{"compound": "Ge", "space_group": "Fd-3m", "system": "interstitial N at the 90° Shockley partial, Burgers vector 1/6⟨112⟩, line along ⟨110⟩, glide plane (111), core structure: glide set, with the double-period reconstruction, one defect per 16.1 Å of line", "method": "r2SCAN meta-GGA", "remark": "this method missed its lab check in Si; the core shifts or is rebuilt, so it depends on the defects' spacing", "binding energy to the dislocation (positive if they attract, charge -1) [eV]": 1.90}